Computed values

According to r2SCAN+rVV10, SmN (Fm-3m) has a modulus of rigidity (G) of 116 GPa and an E of 281 GPa.